First-principles data

PBEsol+DMFT run on Nb2CrMn [Fm-3m, cubic] finished: long-time d-shell moment in the paramagnet (maximum over sites) = 0.252 μ_B, max. instantaneous d moment = 1.937 μ_B, quasiparticle mass enhancement = 1.305
PBEsol+DMFT run on SrNiH6 [R-3m, rhombohedral], neutral hydrogen vacancy, 32-atom host supercell finished: long-time d-shell moment in the paramagnet (maximum over sites) = 0.267 μ_B, max. instantaneous d moment = 0.949 μ_B
PBEsol+DMFT run on (110)-oriented MgNi2Al surface [P4/mmm, tetragonal], 4.1 Å thick film finished: long-time d-shell moment in the paramagnet (maximum over sites) = 0.069 μ_B, max. instantaneous d moment = 0.911 μ_B, quasiparticle mass enhancement = 1.219
PBEsol+DMFT run on (111)-oriented Rb2NbCl6 surface [Fm-3m, cubic], 11.5 Å thick film finished: long-time d-shell moment in the paramagnet (maximum over sites) = 0.921 μ_B, max. instantaneous d moment = 1.592 μ_B
PBEsol+DMFT run on NbMo6 [R-3m] finished: long-time d-shell moment in the paramagnet (maximum over sites) = 0.084 μ_B, max. instantaneous d moment = 1.759 μ_B, quasiparticle mass enhancement = 1.096
PBEsol+DMFT run on HgFeC4N4S4 [I-4, tetragonal], neutral carbon-on-nitrogen antisite, 28-atom host supercell finished: long-time d-shell moment in the paramagnet (maximum over sites) = 3.576 μ_B, max. instantaneous d moment = 3.671 μ_B
PBEsol+DMFT run on Mo2SSe2Te [P-6m2], neutral Mo vacancy (next to 3 Se and 3 Te), 36-atom cell finished: long-time d-shell moment in the paramagnet (maximum over sites) = 0.238 μ_B, max. instantaneous d moment = 1.808 μ_B
PBEsol+DMFT run on (110)-oriented CoNiSi surface [Pnma, orthorhombic], 4.4 Å thick film finished: long-time d-shell moment in the paramagnet (maximum over sites) = 0.778 μ_B, max. instantaneous d moment = 1.551 μ_B, quasiparticle mass enhancement = 1.868
PBEsol+DMFT run on Y4CoAg [C2/c], (100) surface, 4.1 Å film finished: long-time d-shell moment in the paramagnet (maximum over sites) = 0.149 μ_B, max. instantaneous d moment = 1.385 μ_B, quasiparticle mass enhancement = 1.056
PBEsol+DMFT run on gamma-Si3N4 [Fd-3m], Nb substituting for Si (6-fold site), 16.7% Nb finished: long-time d-shell moment in the paramagnet (maximum over sites) = 0.677 μ_B, max. instantaneous d moment = 1.568 μ_B
PBEsol+DMFT run on SrMg2CrN4 [Pmn21, orthorhombic], sulfur at the nitrogen position (site 1 of 3), substituted fraction x = 1/16 finished: long-time d-shell moment in the paramagnet (maximum over sites) = 0.934 μ_B, max. instantaneous d moment = 1.873 μ_B
PBEsol+DMFT run on (10-10)-oriented V2ZnN surface [P63/mmc, hexagonal], 7.4 Å thick film finished: long-time d-shell moment in the paramagnet (maximum over sites) = 0.726 μ_B, max. instantaneous d moment = 2.062 μ_B, quasiparticle mass enhancement = 1.518
PBEsol+DMFT run on CoPt [P-3m1], (10-10) surface, 4.6 Å film (remark: doubtful: the cells may differ in a second way, such as a distortion that only some of them made, so their differences needn't come from the stated change) finished: long-time d-shell moment in the paramagnet (maximum over sites) = 1.261 μ_B, max. instantaneous d moment = 1.786 μ_B, quasiparticle mass enhancement = 2.755
PBEsol+DMFT run on CrNi7 [P-6m2, hexagonal] finished: long-time d-shell moment in the paramagnet (maximum over sites) = 1.897 μ_B, max. instantaneous d moment = 2.730 μ_B
PBEsol+DMFT run on MnC2O6 [R-3, rhombohedral] finished: long-time d-shell moment in the paramagnet (maximum over sites) = 2.973 μ_B, max. instantaneous d moment = 3.169 μ_B
PBEsol+DMFT run on VWPt6 [P-6m2, hexagonal], neutral vanadium-on-platinum antisite (site 1 of 2), 24-atom host supercell finished: long-time d-shell moment in the paramagnet (maximum over sites) = 0.642 μ_B, max. instantaneous d moment = 2.010 μ_B